DFT results

Crystal & System & Method & Remark & Surface stress along the cell's 7.55 Å edge (positive if tensile) [N/m] & Surface stress perpendicular to the cell's 7.55 Å edge (positive if tensile) [N/m] & Magnitude of the shear surface stress along the cell's 7.55 Å edge [N/m] \\
\hline
I41/amd TiO$_{2}$ (anatase) as a freestanding (101) slab 4 cation layers thick & 2 by 1 cell, each surface having taken up 2 H$_{2}$O for every 39 Å² & r2SCAN+rVV10 & not checked against measurements & 2.53 & 2.71 & 0.16 \\